DFT results

GLLB-SC gives GaAlN2 in R-3m (+1% biaxial strain in the (0001) plane) a calculated lowest direct band-gap energy E_dir of 4.539 eV.